DFT results

## low-density amorphous InGaZnO₄ (5.24 g/cm³), O atom (bonded to 4 In; 3.27 Å from the defect) at an O vacancy holding two H (charge +2; as one H on metal and a hydroxyl; the missing O was bonded to 2 In and 2 Zn; nearest metals In at 2.0 Å, In at 2.2 Å, Zn at 2.2 Å, Zn at 2.3 Å and Ga at 3.4 Å)
HSE06 on r2SCAN geometries results
remark: such values missed their lab check; a learned potential made the glass; the sign means little, as η is near 1
C_Q(¹⁷O): 2.48 MHz